First-principles data

amorphous In-Zn oxide (In:Zn = 5:1), In atom (bonded to 6 O at 2.11 to 2.44 Å), defect-free, quenched sample 7 by LAK on r²SCAN geometries (remark: such values missed their lab check, which had only other elements; a learned potential made the glass) => nuclear quadrupole interaction constant C_Q(¹¹⁵In) -174 MHz
hydroxylated m-HfO2(-111) with terminal and bridging OH coverages of 2.3 and 2.3 nm⁻², C atom (in a molecule with no bond to the surface; bonded to H, 2 C and Ru; one of 8 alike) of intact adsorbed Ru(EtCp)2, surface concentration Γ = 0.76 nm⁻² by HSE06 ΔSCF on r²SCAN+rVV10 geometries (remark: not checked against measurements) => core-level C 1s binding-energy shift (relative to C bonded to H, 2 C and Ru in gaseous Ru(EtCp)2, a mean over 8 such atoms) -0.28 eV
TaN(001)/amorphous HfO2/TaN(001) with an excess of 4.8 O atoms nm⁻², O atom (bonded to 1 Ta at 2.10 Å and 3 Hf at 2.12 to 2.34 Å; 2.6 Å from the defect's centre; 2.0 Å into the amorphous HfO2 from the electrode's outer plane) at an O vacancy (2.0 Å into the amorphous HfO2 from the electrode's outer plane) in a stack by r²SCAN ΔSCF (remark: atoms' shifts narrowly missed their lab check; one small model of the interface; the stack has a lower, rebuilt form; includes a wider rearrangement of the stack; atoms move off their sites) => O 1s core-level shift relative to the same atom in the defect-free structure 0.02 eV
sapphire (Al2O3), Ga substituting for Al complexed with Si substituting for Al, charge 0, spin 1/2, about C3 symmetry, nucleus: Al with 6 O at 1.84 to 2.01 Å, 3.31 Å from the atom with the most spin, mean of 3 alike by hybrid DFT (HSE06) (remark: this charge is never the stable one; the isotropic part lacks core polarization) => ²⁷Al isotropic hyperfine coupling constant 5.00 MHz, axial part b of the aluminum-27 hyperfine interaction (A∥ = A_iso + 2b) 0.56 MHz
bare AlN (10-10) substrate, surface N atom (bonded to 3 Al, and to B of the adsorbate; level with the adsorbate-free surface's top heavy atom) beside reacted B2H6 (rearranged), surface concentration Γ = 1.08 nm⁻² by r²SCAN on r²SCAN+rVV10 geometries (remark: other products may be lower) => Bader charge on N in the ground state -2.36 e, q_Bader(N) with the core hole (hole charge included) -1.75 e
third transition state in the aqueous cleavage of the Ti-O bond of Ti(OH)3-OSi(OH)3 (a cluster model of a silicate of Ti) by H3PO4, 3 further explicit waters, etchant at 1 mol/L, a path on which the metal first binds the new group; at this point: H transfer by B3LYP-D4/C-PCM => Ti(central)–O(leaving) bond length 2.019 Å, unsigned wavenumber of the imaginary mode 665 cm-1
Ta2O5 (amorphous, 4.7 surface OH per nm²), N atom (in C8H24N4Ta; bonded to 2 C and Ta; accepting an H bond from O; one of 4 alike) of the adsorbed product of the step O-H* + Ta(NMe2)5 → O-Ta(NMe2)4* + HNMe2, surface concentration Γ = 0.79 nm⁻² by r²SCAN on r²SCAN+rVV10 geometries (remark: one small patch, and a learned potential made the glass; the surface is metastable, as it has a lower form; the product may have lower forms) => Bader charge on N in the ground state -1.26 e, q_Bader(N) with the core hole (hole charge included) -1.19 e, increase in the adsorbate's Bader electron population with the core hole (an overestimate of the charge transfer) 0.16, max–min spread in initial-state N 1s chemical shifts among like atoms 0.41 eV
adsorbate-free Co(0001), C atom (in C5MoO5; bonded to O and Mo, and to 3 Co of the surface) of the adsorbed product of the step Mo(CO)6 → Mo(CO)5* + CO*, surface concentration Γ = 1.19 nm⁻² by PBEsol ΔSCF on r²SCAN+rVV10 geometries (remark: its lab check passed, but had no case like this; the product may have lower forms) => C 1s binding energy (referenced to the Fermi level, calibrated to one measured line) 285.42 eV
adsorbate-free Cu(111), C atom (in CO; bonded to O, and to 3 Cu of the surface) of the adsorbed product of the step CCTBA → CO* + C11H10Co2O5* (CCTBA dissociates at its Co-C bond), surface concentration Γ = 1.14 nm⁻² by PBEsol ΔSCF on r²SCAN+rVV10 geometries (remark: not checked against measurements; the product may have lower forms) => core-level C 1s binding-energy shift (relative to C bonded to O and Co in gaseous CCTBA, a mean over 6 such atoms, after adding the adsorbate-free surface's work function) -2.56 eV
α-cristobalite SiO2 (101) with silanol number α_OH = 4.9 nm⁻² (single silanols), N atom (in a molecule with no bond to the surface; bonded to 2 C and Hf; accepting an H bond from O; one of 3 alike) of intact adsorbed HfCp(NMe2)3, surface concentration Γ = 0.61 nm⁻² by PBEsol ΔSCF on r²SCAN+rVV10 geometries (remark: not checked against measurements) => nitrogen 1s core-electron binding-energy shift relative to N bonded to 2 C and Hf in gaseous HfCp(NMe2)3, averaged over 3 such atoms 0.71 eV
a-InGaZnO (In:Ga:Zn = 1:1:4), O atom (bonded to 3 Zn; 3.13 Å from the defect) at an O vacancy with one H 3.8 Å away (charge -1; as H on metal; the missing O was bonded to 1 In, 1 Ga and 2 Zn; the metals nearest to the vacant site are Zn at 1.6 Å, In at 1.6 Å, Zn at 2.1 Å, Zn at 2.4 Å and Ga at 2.9 Å) by DFT (r2SCAN) (remark: such values missed their lab check; a learned potential made the glass; it may ionize in a larger cell; metals trap two of the electrons, and in HSE06 such forms are almost never as stable as charge +1) => ¹⁷O C_Q 3.25 MHz, electric field gradient asymmetry parameter 0.69
reaction Zr(Cp)* → Zr(cyclo[CCHCHCHCH])* + H* on Al-terminated D023-ZrAl3(110) by optB88-vdW//rev-vdW-DF2 (remark: the same calculation in rev-vdW-DF2 missed its lab check) => forward barrier E_a,fwd, referenced to the adsorbed reactant 1.83 eV